Task: estimate the r2SCAN with a full core hole result for an O atom (neighbours Ga at 1.87 Å (which has 4 O), Ga at 1.89 Å (5 O), Ga at 2.07 Å (6 O), Ga at 2.32 Å (5 O)) in a-Ga2O3 (undefected host, quenched structure no. 4, broadening width 1 eV, energies corrected to reproduce the experimental peak in ZnO) (remark: not checked against measurements; a learned potential made the glass).
Answer: absolute height of the 1st of 3 peaks in the oxygen K-edge absorption spectrum 1.30 Mb, cross section at the 2nd of 3 maxima in the O K-edge NEXAFS 0.82 Mb and O K-edge XANES peak cross-section (peak 3 of 3) 0.87 Mb